DFT results

Q: What does HSE06 give for the neutral As vacancy (next to 4 Sc and 2 Ti) in scandium titanium arsenide Sc4TiAs5 (space group I4/m, No. 87) (supercell of 40 atoms)?
A: The N(E) within ~0.4 eV of E_F is 0.277 states/eV per atom.

Q: What does GGA-PBEsol give for La2SeSO2 (space group Cmc21, No. 36)?
A: The ⟨d_NN⟩ for Se is 2.263 Å.

Task: estimate the LDA result for Sc3SnO (space group Pm-3m).
Answer: N(E) within ~0.4 eV of E_F 0.895 states/eV per atom

Q: What does r2SCAN+rVV10 give for a (010)-oriented surface of TiNiCu2 intermetallic (space group P21/m, No. 11) (3.8 Å thick layer)?
A: The surface energy is 2.16 J m⁻².

Q: What does PBEsol+D3(BJ) give for Mg5Zn7Ge6O24 (space group P1) (remark: doubtful)?
A: The hole effective mass (harmonic mean over directions) is 5.091 m_0.

Task: estimate the r²SCAN result for a (001)-oriented surface of ScNiGa2 intermetallic (space group Cmcm, No. 63) (6.4 Å thick layer).
Answer: nearest-neighbor distance averaged over all atoms 2.465 Å, extent of the slab's atomic coordinates along the surface normal 5.518 Å and shortest interatomic distance 2.406 Å

Q: What does PET-OMat-S (machine-learned potential) give for the lead zirconium fluoride PbZrF6 (space group Cmme, No. 67)?
A: The mean atomic volume is 14.7 Å³/atom.

Task: estimate the r²SCAN result for a neutral Ge vacancy in BaAuGe (space group P63/mmc) (24-atom cell).
Answer: N(E) within ~0.4 eV of E_F 0.622 states/eV per atom

Q: What does r2SCAN+D3(BJ)-ATM+SOC give for a (001)-oriented surface of strontium silver tantalum sulfide SrAgTaS4 (space group P21/m, No. 11) (7.7 Å thick layer)?
A: The E_vac − E_CBM is 2.96 eV.

Q: What does B3PW91 give for EuHCl (space group P4/nmm, No. 129)?
A: The max. atomic spin moment m_s is 6.703 μB.

Task: estimate the PET-MAD-S 1.6 (machine-learned potential) result for ScAu8Ag2 intermetallic (space group C2/m, No. 12).
Answer: formation energy from the elements -0.27 eV atom⁻¹

Task: estimate the r²SCAN result for a Cd atom occupying a Mg lattice site in MgPtPdAu intermetallic (space group Pmmm, No. 47) (site fraction 1/8).
Answer: N(E) within ~0.4 eV of E_F 0.528 states/eV per atom